Calculated properties

Fe3PdNi4 (Pmma) was studied in LDA, where its density of states N(E) averaged over approximately EF ± 0.4 eV equals 0.891 states/eV per atom, its degree of spin polarisation around EF equals -51.95 % and its largest single-site spin moment (m_max) equals 2.824 μB.
Within MACE-MPA-0 (machine-learned potential), Sc4In4Te3Se5 (Cm) is found to have a ΔEf of -1.06 eV per atom.
a CaZr4Zn5(110) slab (P4/mmm) (9.5 Å thick film) was studied in HSE, where its density of states N(E) averaged over approximately EF ± 0.2 eV equals 0.550 states/eV per atom.
Within MACE-MPA-0 (machine-learned potential), HfTiSi (Pnma) is found to have a Voigt–Reuss–Hill shear modulus of 80.12 GPa, a Young's modulus (Voigt–Reuss–Hill average) of 206.5 GPa, a Poisson's ratio (Hill) of 0.289, a longitudinal wave velocity of the polycrystalline aggregate of 5.704 km s⁻¹, a polycrystalline shear wave velocity of 3.108 km s⁻¹ and an elastic Debye temperature θD of 401.6 K.
Within HSE, a substitutional N impurity at the O site (N_O) in Lu2O3 (R-3c) (1 in every 18 substituted) is found to have a substitution energy of 5.63 eV.
Within GGA-PBEsol, Pt2Zn4AlSi (P-6m2) is found to have a bulk modulus B0 of 144 GPa.
BaScSi (P4/nmm) was studied in PET-OMat-S (machine-learned potential), where its cell volume per atom equals 29.7 A^3/atom.
Within HSEsol, a neutral In-on-Y antisite in YSc2InN4 (P2/m) (32-atom cell) is found to have a theoretical largest gap near EF of 1.982 eV and a theoretical energy of the lowest unoccupied state relative to the highest occupied state of 1.982 eV.
A 2D slab of Sn2ZnO3 (Pmn2_1) (2-layer-thick film) was studied in r²SCAN, where its harmonic mean of the directional hole effective masses equals 1.716 m_e.
A neutral N vacancy defect (Vac_N) (site 2 of 5) in ordered Ga0.125Al0.875N (Fmm2) (64-atom host supercell, chemical potentials taken from the elemental phases) was studied in HSE, where its E_f equals 4.76 eV.
a PtPdCu2(110) slab (Fm-3m) (6.3 Å thick film) was studied in r2SCAN+SOC, where its surface energy per unit area equals 1.73 J/m^2.
ScPd5Sb (P4/mmm) was studied in AM05, where its density of states N(E) averaged over approximately EF ± 0.4 eV equals 0.242 states/eV per atom.
Neutral Sn on the Ni site (Sn_Ni) in Ni3InSnSe2 (R-3m) (periodic cell with 28 atoms) was studied in PBEsol+DMFT, where its largest long-lived d-shell local moment in the paramagnetic state equals 0.093 μB and its instantaneous d-shell moment (maximum over sites) equals 0.979 μB.
The (10-11) surface of Ta12Cr (R-3m) (4.6 Å film) was studied in r²SCAN, where its density of states N(E) averaged over approximately EF ± 0.2 eV equals 1.274 states/eV per atom.
Within r2SCAN+rVV10, Mg2Pt6B (P4/mmm) is found to have a density of states N(E) averaged over approximately EF ± 0.4 eV of 0.493 states/eV per atom.
Within HISS+SOC, an ordered Ba0.5Ca0.5As(11-20) slab (P-6m2) (7.1 Å thick film) (remark: doubtful: it includes the strain energy of another functional's geometry) is found to have a surface energy per unit area of 0.84 J/m^2.
Ti2Br4ICl (Pm) was studied in r2SCAN+D3(BJ), where its mean separation ⟨d⟩ between iodine and its 2 closest neighbors equals 2.809 Å and its mean separation ⟨d⟩ between chlorine and its 2 closest neighbors equals 2.376 Å.
Within r²SCAN, a half-Heusler YbPdBi(110) slab (4.7 Å thick film) is found to have a ⟨dNN⟩ of 2.722 Å, an extent of the slab's atomic coordinates along the surface normal of 2.399 Å and a smallest interatomic separation of 2.691 Å.
Lu3In3Te2Se4 (P1) was studied in r²SCAN, where its ΔEf equals -1.31 eV per atom.
A substitutional N impurity at the C site (N_C) (next to 3 Mo and 1 Si) in MoSi2C3 (P6_3mc) (1 in every 24 substituted) was studied in OFR2, where its density of states N(E) averaged over approximately EF ± 0.4 eV equals 0.330 states/eV per atom.
Within r2SCAN+D3(BJ), GaCl (C2/m) is found to have a me* of 0.55 m_e.
Within HSE, HfNbSe3Te (Pm) (remark: doubtful: it includes the strain energy of another functional's geometry) is found to have a ΔEf of -1.05 eV per atom.
a RbKCdO2(100) slab (I4mm) (8.0 Å thick film) was studied in GGA-PBEsol, where its theoretical band-gap energy equals 1.36 eV.
Hf2Cu2SnSiAsP (I212121) was studied in r²SCAN, where its excess enthalpy over a mechanical mixture of P-4m2 Hf2Cu2SnSiAs2 and P-4m2 Hf2Cu2SnSiP2 equals 4.672 meV/atom.